1. BaCa₃Cu (Pm3̄m, #221): r2SCAN mean Ba Bader volume 47.2 Å^3, mean Ca Bader volume 25.4 Å^3, mean Cu Bader volume 76.2 Å^3
2. Rb₂OsO₃ (P6₃/m, #176): r²SCAN+rVV10 mean Rb Bader volume 27.8 Å^3, mean Os Bader volume 27.1 Å^3, mean O Bader volume 19.4 Å^3
3. double perovskite Cs2BiCuCl6 (Fm-3m): r²SCAN+rVV10 mean Cs Bader volume 36.4 Å^3, mean Bi Bader volume 20.3 Å^3, mean Cu Bader volume 11.7 Å^3, mean Cl Bader volume 29.5 Å^3
4. Zr₆Fe₂Au (Immm, #71): r2SCAN mean Zr Bader volume 18.0 Å^3, mean Fe Bader volume 20.5 Å^3, mean Au Bader volume 29.7 Å^3
5. Mn₁₂O₅F₁₉ (P1, #1): r²SCAN+U mean Mn Bader volume 9.2 Å^3, mean O Bader volume 13.9 Å^3, mean F Bader volume 13.4 Å^3
6. Y₆Ni₂Ge (Immm, #71): r2SCAN mean Y Bader volume 21.5 Å^3, mean Ni Bader volume 27.2 Å^3, mean Ge Bader volume 39.5 Å^3
7. Ba5Ga6O14 (Cmc21): r2SCAN mean Ba Bader volume 24.1 Å^3, mean Ga Bader volume 9.3 Å^3, mean O Bader volume 16.3 Å^3
8. HfMnAs (P2₁/m, #11): r2SCAN mean Hf Bader volume 14.4 Å^3, mean Mn Bader volume 13.0 Å^3, mean As Bader volume 20.5 Å^3
9. scandium arsenide (P6₃/mmc, #194): r2SCAN mean Sc Bader volume 11.2 Å^3, mean As Bader volume 31.1 Å^3
10. Ni2N (P4/mmm): r2SCAN mean Ni Bader volume 10.0 Å^3, mean N Bader volume 8.1 Å^3
11. Y₂CoRhB₂N₂ (P4̄m2, #115): r2SCAN mean Y Bader volume 13.0 Å^3, mean Co Bader volume 11.5 Å^3, mean Rh Bader volume 16.0 Å^3, mean B Bader volume 6.1 Å^3, mean N Bader volume 14.7 Å^3
12. NiTeO₄ (P2/m, #10): r²SCAN+U+rVV10 mean Ni Bader volume 9.2 Å^3, mean Te Bader volume 9.2 Å^3, mean O Bader volume 13.2 Å^3
13. AuNbS₂ (P6₃/mmc, #194): r2SCAN mean Au Bader volume 23.4 Å^3, mean Nb Bader volume 13.2 Å^3, mean S Bader volume 19.3 Å^3
14. Y₂NiGa₇ (P4mm, #99): r2SCAN mean Y Bader volume 16.7 Å^3, mean Ni Bader volume 16.4 Å^3, mean Ga Bader volume 18.8 Å^3
15. hexagonal holmium manganite (P6₃cm, #185): r²SCAN+U mean Ho Bader volume 12.5 Å^3, mean Mn Bader volume 9.3 Å^3, mean O Bader volume 13.2 Å^3
16. Ti₂VRu₃ (P4/mmm, #123): r2SCAN mean Ti Bader volume 9.0 Å^3, mean V Bader volume 9.7 Å^3, mean Ru Bader volume 18.9 Å^3
17. SrLaON (Pbcm, #57): r2SCAN mean Sr Bader volume 19.3 Å^3, mean La Bader volume 22.6 Å^3, mean O Bader volume 20.0 Å^3, mean N Bader volume 21.9 Å^3
18. Ni3Mn2Sb(PO4)6 (P1): r²SCAN+U mean Ni Bader volume 8.5 Å^3, mean Mn Bader volume 9.4 Å^3, mean Sb Bader volume 8.8 Å^3, mean P Bader volume 2.9 Å^3, mean O Bader volume 14.8 Å^3
19. Na4CdP2 (R-3m): r²SCAN+rVV10 mean Na Bader volume 11.1 Å^3, mean Cd Bader volume 39.2 Å^3, mean P Bader volume 48.9 Å^3
20. ordered Ba₀.₅Ca₀.₅PdGa (P3̄m1, #164): r2SCAN mean Ba Bader volume 28.7 Å^3, mean Ca Bader volume 13.2 Å^3, mean Pd Bader volume 28.2 Å^3, mean Ga Bader volume 22.2 Å^3
21. zeta-Ti₄N₃: r2SCAN mean Ti Bader volume 10.2 Å^3, mean N Bader volume 11.3 Å^3
22. HgH₂P₄O₁₂ (P2₁/c, #14): r2SCAN mean Hg Bader volume 18.2 Å^3, mean H Bader volume 1.2 Å^3, mean P Bader volume 2.9 Å^3, mean O Bader volume 16.8 Å^3
23. LaZrCu₂ (P4/mmm, #123): r2SCAN mean La Bader volume 24.2 Å^3, mean Zr Bader volume 15.7 Å^3, mean Cu Bader volume 20.9 Å^3
24. ScPd₅Ga (P4/mmm, #123): r2SCAN mean Sc Bader volume 10.0 Å^3, mean Pd Bader volume 18.1 Å^3, mean Ga Bader volume 11.5 Å^3
25. SrRuO3 (C2/m): r2SCAN mean Sr Bader volume 15.8 Å^3, mean Ru Bader volume 10.6 Å^3, mean O Bader volume 12.6 Å^3
26. Ca₁₂Zn₆Sn (Im3̄, #204): r2SCAN mean Ca Bader volume 18.7 Å^3, mean Zn Bader volume 43.6 Å^3, mean Sn Bader volume 69.5 Å^3
27. LaAg₂PuO₂Te₂ (P4mm, #99): r2SCAN mean Ag Bader volume 19.9 Å^3, mean La Bader volume 20.1 Å^3, mean Pu Bader volume 20.2 Å^3, mean O Bader volume 13.2 Å^3, mean Te Bader volume 34.2 Å^3
28. Cd₅ZnO₆ (C2/m, #12): r2SCAN mean Cd Bader volume 13.7 Å^3, mean Zn Bader volume 9.4 Å^3, mean O Bader volume 12.0 Å^3
29. ZrAgAl2 (P4/mmm): r2SCAN mean Zr Bader volume 15.8 Å^3, mean Ag Bader volume 22.1 Å^3, mean Al Bader volume 16.4 Å^3
30. Rb₂TlHgCl₅ (Cmcm, #63): r²SCAN+rVV10 mean Rb Bader volume 27.7 Å^3, mean Tl Bader volume 33.2 Å^3, mean Hg Bader volume 20.0 Å^3, mean Cl Bader volume 31.7 Å^3
31. InGa₁₄Bi (Amm2, #38): r2SCAN mean In Bader volume 24.2 Å^3, mean Ga Bader volume 19.2 Å^3, mean Bi Bader volume 30.6 Å^3
32. Cu(O2)F2 (C2/m): r²SCAN+rVV10 mean Cu Bader volume 9.7 Å^3, mean O Bader volume 14.2 Å^3, mean F Bader volume 13.5 Å^3